Simulation summary

Task: estimate the HSE06-D3(BJ)//r²SCAN+rVV10 result for the reaction H2(g) + F* → H* + HF(g) (exchange with a surface group; the two bonds swap partners) at a surface Ge atom on F-covered Ge(111) (1.25 nm² cell) (remark: not checked against measurements; a state may be no true minimum).
Answer: reverse barrier height with respect to the products in their adsorbed state 1.84 eV

Task: estimate the r²SCAN with semicore states result for an O atom (bonded to 4 Zn at 1.93 to 2.03 Å) in amorphous 1:1:4 indium-gallium-zinc oxide (quenched structure 2, no defects) (remark: such values missed their lab check; a learned potential made the glass).
Answer: ¹⁷O QCC (C_Q) 2.37 MHz

Task: estimate the transition-state theory on optB88-vdW//r²SCAN+rVV10 result for bis(2,4-dimethylpentadienyl)ruthenium adsorbed on a full inhibitor layer of aniline (bound by aniline → C6H6N* + ½ H2; 1.9 per nm²) on bare Ru(0001) (1.57 nm² cell) (remark: not checked against measurements; with estimated vibrations).
Answer: Arrhenius activation energy of molecular desorption at 250 °C 1.06 eV, decadic logarithm of the molecular desorption rate constant in s⁻¹ at 150 °C 6.3, decadic logarithm of the molecular desorption rate constant in s⁻¹ at 250 °C 8.7 and decadic logarithm of the molecular desorption rate constant in s⁻¹ at 350 °C 10.4

Q: What does r²SCAN+rVV10 give for t-Hf0.5Zr0.5O2:Gd (P42/nmc) with 6.25% Gd on the cation sublattice and 1.56% charge-compensating V_O on the O sublattice (lattice-matched to the polar phase's (111) plane under +2% biaxial strain, own minimum-energy orientation, cation disorder from a single Hf15Zr15Gd2O63 SQS) (remark: the tetragonal cell is distorted, and is tetragonal only on average)?
A: The V per cation is 34.35 Å^3 and the σ_∥ (mean in-plane stress, tensile positive) is 2.4 GPa.

Task: estimate the r2SCAN result for an In atom (with a share of the trapped electrons; neighbours O at 2.17, 2.25, 2.26, 2.26 and 2.63 Å; nearest metal Ga at 2.62 Å; 1.76 Å from the defect) at an O vacancy (charge 0; the missing O was bonded to 2 In and 1 Ga; nearest metals Ga at 1.5 Å, In at 1.8 Å, In at 2.4 Å, Zn at 3.2 Å and Zn at 3.2 Å) in a-InGaZnO4 (cooling rate 3 K/ps) (remark: a learned potential made the glass).
Answer: defect-induced increase in the s-electron population of the atom's sphere 0.10

Task: estimate the r2SCAN result for an O atom (bonded to 1 In, 1 Ga and 2 Zn; 3.91 Å from the defect) at an O vacancy holding one H (charge +1; as H on metal; the missing O was bonded to 1 In and 2 Ga; nearest metals Ga at 2.0 Å, In at 2.0 Å, Ga at 2.4 Å, Ga at 3.5 Å and Zn at 3.5 Å) in amorphous 2:3:1 indium-gallium-zinc oxide (remark: such values missed their lab check; a learned potential made the glass).
Answer: ¹⁷O QCC (C_Q) 2.84 MHz and asymmetry parameter η of the electric field gradient tensor 0.78

Q: What does r2SCAN give for an H atom (neighbours Zn at 1.82 Å (which has 2 O), Zn at 1.83 Å (3 O), Zn at 1.86 Å (3 O); nearest O at 2.83 and 2.91 Å) at an O vacancy holding one H (charge 0; as H on metal; the missing O was bonded to 4 Zn; nearest metals Zn at 1.8 Å, Zn at 1.8 Å, Zn at 2.2 Å, Zn at 2.7 Å and Zn at 3.3 Å) in amorphous gallium-zinc oxide (1:5 Ga:Zn) (remark: not checked against measurements; a learned potential made the glass; it may ionize in a larger cell; this form is never the stable one in HSE06)?
A: The isotropic hyperfine constant A_iso of ¹H is 12.1 MHz, the smallest-magnitude eigenvalue of the ¹H hyperfine matrix is 10.8 MHz, the intermediate-magnitude principal value of the ¹H hyperfine tensor is 11.1 MHz and the largest-magnitude principal value of the ¹H hyperfine tensor is 14.5 MHz.

Q: What does PBEsol ΔSCF on HSE06 geometries give for an N atom (bonded to 1 H at 1.03 Å, 2 Si at 1.83 to 1.88 Å and 1 Ga at 1.99 Å; 3.0 Å from the defect's centre; 1.0 Å into the amorphous Si3N4 from the interface at the Ga face (0001) of GaN) at an N vacancy (charge -1; 3.7 Å into the amorphous Si3N4 from the interface at the Ga face (0001) of GaN) in a stack of polar-oriented GaN with Si3N4 overlayers (remark: atoms' shifts narrowly missed their lab check; one small model of the interface; includes a wider rearrangement of the stack; atoms move off their sites)?
A: The N 1s CLS vs. the same atom with the defect absent is -0.50 eV, the initial-state term of ΔE_B(N 1s) relative to the same atom in the defect-free model is -0.48 eV and the N 1s chemical shift due to final-state effects, relative to the same atom in the defect-free system is -0.02 eV.

Task: estimate the DD-RSH-CAM result for rhenium replacing silicon in α-Si3N4 in P31c (at the 6c position, 4 × N at ⟨d⟩ = 1.74 Å) (remark: spin-orbit coupling matters here, and is left out; less sure for a partly filled d or f shell; an unsure finite-size correction; the carriers may be the host's own; a charge may not be stable).
Answer: trap level E_t − E_v (5−/4−) 6.94 eV and trap depth E_c − E_t (5−/4−) 0.32 eV

Task: estimate the B2GP-PLYP-D3(BJ)//ωB97X-D3(BJ) result for the gas-phase dissociation AlH3(py) → AlH3 + pyridine (py: pyridine) (remark: not checked against measurements).
Answer: ΔE_diss(0 K) 1.27 eV

Task: estimate the ωB97M-V with measured sublimation enthalpies result for the reaction Rh(acac)(CO)2(g) + 3/2 CH3OH(g) → Rh(s) + 3/2 HCHO(g) + 3/2 C2H2(g) + 4 CO(g) + 7/2 H2(g) (acac: acetylacetonate) (remark: this method missed its lab check).
Answer: ΔH_rxn(298 K) 7.04 eV

Q: What does B2GP-PLYP-D3(BJ)//ωB97X-D3(BJ) give for F-atom loss on electron ionization of gaseous SiFBr2I (products: SiBr2I⁺ + F + 2 e⁻) (remark: not checked against measurements)?
A: The thermochemical threshold at 0 K is 13.64 eV.

Task: estimate the r2SCAN result for a Zn atom (bonded to 4 O; 3.87 Å from the defect) at interstitial H (charge +1; as a hydroxyl; nearest metals In at 2.5 Å, Ga at 2.7 Å, In at 2.7 Å, In at 2.9 Å and Ga at 2.9 Å) in amorphous 2:1:2 indium-gallium-zinc oxide (remark: not checked against measurements; a learned potential made the glass; without the cell's charged background, about 0.2 eV higher per unit of positive charge; with the core hole its sign may differ).
Answer: initial-state Zn 1s core-level binding energy shift relative to the Zn average in the defect-free film 0.04 eV and initial-state Zn 1s core-level binding energy shift relative to the same atom in the defect-free structure 0.18 eV

Q: What does rev-vdW-DF2 give for adsorbed Ta(HI)NI2 on ε-TaN(10-11) (N termination) (remark: this method missed its lab check; some starts fell apart, so it may be short-lived)?
A: The formation energy relative to Ta(s), HI(g), NH3(g) and H2(g) is -6.04 eV.

Q: What does B2GP-PLYP-D3(BJ)//ωB97X-D3(BJ) give for C2H3Cl → CHCl + CH2 (gas phase) (parent molecule: chloroethylene) (remark: not checked against measurements; a ground state's spin is unsure)?
A: The ΔE_diss(0 K) is 7.06 eV.

Q: What does r²SCAN+rVV10 give for Ti_B defect in a freestanding h-BN monolayer (remark: such values missed their lab check)?
A: The trap level E_t − E_v (0/+) is 1.13 eV and the vacuum-aligned ε(+1/0) is -4.91 eV.